Computed values

formula	symmetry	method	remark	largest on-site spin moment [μ_B]
BaNi₂Sn₂O₇	I4/mmm	DFT-r2SCAN	not the ground state	1.695